| Compound | Case | Functional | R(Si-Si) in the transition-state geometry, new bond [angstrom] | d(H–Si) at the TS (bond formed) [angstrom] | Transition-state interatomic distance of the Si–H bond broken in the reaction [angstrom] | Lower bound on the imaginary frequency of the transition state [cm^-1] |
|---|---|---|---|---|---|---|
| clean Si(001)-2×1, strained by +1.5% in its plane | reaction Si2H6(g) → Si2H5* + H* (dissociative adsorption) at the two atoms of one dimer (bare Si and bare Si), 2.44 nm² cell | r2SCAN+rVV10 | 2.95 | 1.63 | 1.68 | 133 |